Computed values

Compound  Symmetry  Case  Method  Result
Heusler ScPd2Al  Fm-3m  (100) surface, ending in half a plane of Pd over ScAl  r2SCAN  surface energy 1.75 J/m²
K₂MoOCl₅  #62  (011) facet, KCl-terminated, with Cl and OCl beneath  r2SCAN+rVV10  tensile surface stress averaged over directions 0.0 N/m
Tl₂Fe₃S₄  #72  (110) facet, Fe-terminated, with 2 S, Tl and Fe beneath, from the bulk band edges  r2SCAN  ionization energy 4.77 eV
GdYO3  Pnma  -  r2SCAN  formation energy -3.67 eV per atom